When YbCd(OH)2Br2 (P3m1) is calculated with r²SCAN+rVV10, the Drude plasma energy ħΩ_p is 0.96 eV, the Fermi velocity v$_F$ (rms) is 1.08 ×10⁵ m/s, the bulk resistivity × electron mean free path is 137 ×10⁻¹⁶ Ω m², the plasma frequency along the direction where it is lowest is 0.29 eV, the highest plasma frequency ω$_p$ in any direction is 1.16 eV and the resistivity–mean free path product along the best axis is 97.7 ×10⁻¹⁶ Ω m². We ran r²SCAN+U on Tl2CoF6 (C2/m) and found that its Drude plasma energy ħΩ_p is 1.27 eV, its Fermi velocity v$_F$ (rms) is 1.88 ×10⁵ m/s, its bulk resistivity × electron mean free path is 57.7 ×10⁻¹⁶ Ω m², its plasma frequency along the direction where it is lowest is 0.67 eV, its highest plasma frequency ω$_p$ in any direction is 1.71 eV and its resistivity–mean free path product along the best axis is 33.8 ×10⁻¹⁶ Ω m².